Simulation summary

Calculations on an O dopant on a F site (O_{F}) (site 3 of 3) in BaF5ISn2 (space group #51) (1-in-20 replacement) with PBEsol (remark: doubtful: the moment doesn't fit the electron count, so bands are partly filled on this k-mesh) yield a net spin moment of the cell of 0.667 μB and a largest spin moment on one atom of 0.093 μB.
With r2SCAN, we obtain for a Ga dopant on a Fe site (Ga_{Fe}) in Ba3FeO4 (space group #167) (1-in-4 replacement) (remark: doubtful) a net spin moment of the cell of 11 μB.
With r2SCAN+rVV10, we obtain for a Pt dopant on a Sn site (Pt_{Sn}) in Sb2SnTe4 (space group #166) (1-in-4 replacement) (remark: doubtful: the moment doesn't fit the electron count, so bands are partly filled on this k-mesh) a net spin moment of the cell of 1.103 μB and a largest spin moment on one atom of 0.251 μB.
With SOGGA11, we obtain for Mn substituting for Ag in K2AgAs (space group Cmcm) (25% Mn) a net spin moment of the cell of 4 μB and a largest spin moment on one atom of 3.726 μB.
Calculations on a neutral As vacancy (V_{As}) (next to 3 Al and 1 In) in ordered In0.5Al0.5As0.5Sb0.5 (space group #160) (32-atom simulation cell) with PBEsol (remark: doubtful) yield a net spin moment of the cell of 0.317 μB and a largest spin moment on one atom of 0.026 μB.
With PBEsol, we obtain for a Zr dopant on a vanadium site (Zr_{V}) in Ca2O3V (space group #12) (1-in-8 replacement) (remark: doubtful: the moment doesn't fit the electron count, so bands are partly filled on this k-mesh) a net spin moment of the cell of 1.378 μB and a largest spin moment on one atom of 2.071 μB.
With LDA, we obtain for a neutral Ba vacancy (V_{Ba}) (site 1 of 2) in Ba2HN (space group #160) (28-atom simulation cell) a net spin moment of the cell of 2 μB and a largest spin moment on one atom of 0.498 μB.
Calculations on Cd substituting for Y in delafossite YCuO2 (space group R-3m) (1 in 7) with SCAN yield a net spin moment of the cell of 1 μB and a largest spin moment on one atom of 0.147 μB.
With HSE06, we obtain for a neutral Ti vacancy (V_{Ti}) in F6GaTi (space group #148) (32-atom simulation cell) a net spin moment of the cell of 0.000 μB and a largest spin moment on one atom of 0.000 μB.
With mBEEF, we obtain for a Ta dopant on a Hf site (Ta_{Hf}) in AgHfS4Y (space group #74) (12.5% Ta-doped) a net spin moment of the cell of 1 μB and a largest spin moment on one atom of 0.561 μB.
Calculations on an As dopant on an O site (As_{O}) (next to 2 Sc and 1 Ta) in wolframite-type O4ScTa (space group #13) (1-in-16 replacement) with r2SCAN+D3(BJ) yield a net spin moment of the cell of 1 μB and a largest spin moment on one atom of 0.414 μB.
With LDA, we obtain for a Cr dopant on an Ag site (Cr_{Ag}) in 2H-AgAlO2 (1-in-8 replacement) (remark: doubtful: the run may have ended in a false, metastable or unconverged electronic or spin state) a net spin moment of the cell of 0.000 μB and a largest spin moment on one atom of 0.000 μB.
With SCAN+rVV10, we obtain for a Cl dopant on an O site (Cl_{O}) (next to 2 Sc) in La3O6Sc (space group #38) (1-in-18 replacement) a net spin moment of the cell of 1 μB and a largest spin moment on one atom of 0.209 μB.
Calculations on a neutral Ge vacancy (V_{Ge}) (site 1 of 2) in Ge (space group #136) (48-atom simulation cell) with r2SCAN (remark: doubtful) yield a net spin moment of the cell of 0.250 μB and a largest spin moment on one atom of 0.018 μB.
Calculations on a Cu dopant on a Co site (Cu_{Co}) in Co2F6Fe (space group #162) (1-in-6 replacement) with OFR2 yield a net spin moment of the cell of 1.079 μB and a largest spin moment on one atom of 3.790 μB.
With HSE06, we obtain for a S dopant on an As site (S_{As}) (8-fold site) in As3CsMg4 (space group #123) (1-in-12 replacement) (remark: doubtful) a net spin moment of the cell of 0.000 μB and a largest spin moment on one atom of 0.000 μB.
Calculations on an In dopant on a Zr site (In_{Zr}) in Ge2N4Zr (space group #9) (25% In-doped) with PBEsol yield a net spin moment of the cell of 1 μB and a largest spin moment on one atom of 0.355 μB.
With r2SCAN, we obtain for a neutral Li vacancy in LiCa2NTe (space group P4/mmm) (30-atom cell) (remark: doubtful) a net spin moment of the cell of 0.111 μB and a largest spin moment on one atom of 0.037 μB.
With r2SCAN+rVV10, we obtain for a Pb dopant on an Al site (Pb_{Al}) in AlCrS4Zn (space group #74) (1-in-4 replacement) (remark: doubtful: the moment doesn't fit the electron count, so bands are partly filled on this k-mesh) a net spin moment of the cell of 11.11 μB and a largest spin moment on one atom of 2.809 μB.
With PBEsol, we obtain for a neutral Al vacancy (V_{Al}) (site 1 of 4) in Al4As5In3P2 (space group #8) (42-atom simulation cell) (remark: doubtful) a net spin moment of the cell of 0.170 μB and a largest spin moment on one atom of 0.020 μB.
With r2SCAN, we obtain for a vanadium dopant on a Ti site in GaPt2SbTi2 (space group #122) (1-in-8 replacement) a net spin moment of the cell of 1 μB and a largest spin moment on one atom of 1.581 μB.
With r2SCAN+rVV10, we obtain for a neutral O interstitial (O_{i}) in MgMnO2 (space group #11) (32-atom simulation cell) a net spin moment of the cell of 0.000 μB and a largest spin moment on one atom of 4.464 μB.
Calculations on a neutral F interstitial (F_{i}) in ordered Ga0.75Al0.25Sb (space group #115) (32-atom simulation cell) with N12 (remark: doubtful) yield a net spin moment of the cell of 0.335 μB and a largest spin moment on one atom of 0.082 μB.
With r2SCAN+rVV10, we obtain for Mn substituting for Si (next to 2 Ge and 2 Sn) in Sn3Ge3Si2 (space group Pmm2) (1 in 8) (remark: doubtful: the moment doesn't fit the electron count, so bands are partly filled on this k-mesh) a net spin moment of the cell of 3.667 μB and a largest spin moment on one atom of 3.904 μB.
Calculations on CoGa7N8 (space group #123) (large pair separation) with r2SCAN (remark: doubtful: the run may have ended in a false, metastable or unconverged electronic or spin state) yield a net spin moment of the cell of 4.007 μB, a largest spin moment on one atom of 1.945 μB and an interaction energy of the pair (negative for attraction) of 1.058 eV.
Calculations on Au substituting for Pt (next to 2 Co and 10 Pt) in CoPt5 (space group P-62m) (1 in 30) with r2SCAN (remark: doubtful) yield a net spin moment of the cell of 25.43 μB.
Calculations on a neutral I vacancy (next to 1 Ga, 3 In and 2 Na) in NaIn2GaI4 (space group P2/m) (32-atom cell) with TASK yield a net spin moment of the cell of 1 μB and a largest spin moment on one atom of 0.059 μB.
Calculations on Hg substituting for B (site 3 of 3) in BeB2C2 (space group Pmmn) (1 in 16) with PBEsol yield a net spin moment of the cell of 0.957 μB and a largest spin moment on one atom of 0.118 μB.
With AM05+U, we obtain for a Cr dopant on a Ta site (Cr_{Ta}) in M-GdO4Ta (1-in-4 replacement) a net spin moment of the cell of 29 μB and a largest spin moment on one atom of 6.870 μB.
With LDA, we obtain for a Mg dopant on a Tl site (Mg_{Tl}) in Br3SnTl (space group #161) (1-in-6 replacement) (remark: doubtful) a net spin moment of the cell of 0.001 μB and a largest spin moment on one atom of 0.000 μB.
Calculations on a Mn dopant on a Cu site (Mn_{Cu}) in AuCuMg4 (space group #97) (1-in-4 replacement) with PBEsol (remark: doubtful) yield a net spin moment of the cell of 2.906 μB.
With rVV10, we obtain for a W dopant on a Se site (W_{Se}) in β-InSe (1-in-16 replacement) a net spin moment of the cell of 2 μB and a largest spin moment on one atom of 1.183 μB.